Calculated properties

Within PBEsol, the (10-10) surface of SrAg4Au in P-6m2 is found to have a surface energy γ of 0.89 J/m².
The (11-21) face of NaPd3Ge2 in P6/mmm was studied in r2SCAN, where its surface energy γ equals 0.93 J/m².
The (2 0 1) face of PbTe2 in Pa-3 was studied in r2SCAN+rVV10, where its surface energy γ equals 0.35 J/m².
The (3 2 1) face of Th3N4 (trithorium tetranitride) in I-43d was studied in r2SCAN, where its surface energy γ equals 1.36 J/m².
Within r2SCAN, the (1 0 3) face of Sr3Hg2H4 in I4/mmm is found to have a surface energy γ of 0.46 J/m².
The (10-14) face of ScTaC2 in R-3m was studied in r2SCAN, where its surface energy γ equals 1.62 J/m².
Within r2SCAN+rVV10, the (1 2 0) face of CsTlGe2Te4 in P21/c is found to have a surface energy γ of 0.25 J/m².
The (0 0 1) face of AgAuIn2S4 in I-42m was studied in r2SCAN+rVV10 (remark: may be polar), where its surface energy γ equals 0.98 J/m².
Within r2SCAN, the (001) surface of Li2B4O7 in I41cd is found to have a surface energy γ of 1.17 J/m².
The (2 1 1) face of PbTh3O8 in P4/nbm was studied in r2SCAN, where its surface energy γ equals 0.97 J/m².
Within r2SCAN+rVV10, the (1 1 0) face of Bi3SiS6 in Cmc21 is found to have a surface energy γ of 0.15 J/m².
Within r2SCAN+rVV10, the (1 0 1) face of Pd3Se4 in C2/m is found to have a surface energy γ of 0.49 J/m².